formula, symmetry, system, method, remark, electron affinity [eV]
GaAlN2, R3m, "(11-20) surface, 6.3 Å film", DFT-PBE, -, 3.70
Ge1 Sb2 Se4, "R3m, #160", "two-dimensional crystal, 1 layer", DFT (LDA), doubtful, 4.93